hexagonal C$_{4}$H$_{12}$BrP in P6$_{3}$mc, no. 186 | r²SCAN+rVV10 | electron effective mass in the ab plane 0.54 m₀ | electron effective mass m$_{e}$* along the c direction 0.60 m₀
monoclinic Li$_{4}$OsTcO$_{6}$ in C2, no. 5 | r2SCAN | conduction-band effective mass at 2° from the a axis 8.8 m₀ | electron effective mass along the b axis 19 m₀
monoclinic SrBOF$_{3}$ in P2$_{1}$/c, no. 14 | r2SCAN | electron effective mass along the b axis 0.52 m₀ | m$_{e}$* at 7° from the (100) plane normal 0.56 m₀ | electron effective mass in a direction tilted 7 degrees from the c axis 0.63 m₀
CaLaAuSe3 in Cmcm | r²SCAN+rVV10 | electron effective mass along the b axis 0.30 m₀ | electron effective mass along the a axis 0.31 m₀ | electron effective mass m$_{e}$* along the c direction 0.38 m₀
orthorhombic NaInSeS in I2$_{1}$2$_{1}$2$_{1}$, no. 24 | r²SCAN+rVV10 | electron effective mass m$_{e}$* along the c direction 0.26 m₀ | electron effective mass along the a axis 0.27 m₀ | electron effective mass along the b axis 0.28 m₀
orthorhombic RbAsH$_{2}$ in Pmmn, no. 59 | r2SCAN | electron effective mass along the b axis 0.27 m₀ | electron effective mass along the a axis 0.40 m₀ | electron effective mass m$_{e}$* along the c direction 0.48 m₀
potassium plutonium chloride (KPuCl6) in C2/m, no. 12 | r²SCAN+rVV10 | electron effective mass along the a axis 5.2 m₀ | electron effective mass along the b axis 6.5 m₀
NaErS2 in R-3m | r2SCAN | electron effective mass in the ab plane 0.48 m₀ | electron effective mass m$_{e}$* along the c direction 0.72 m₀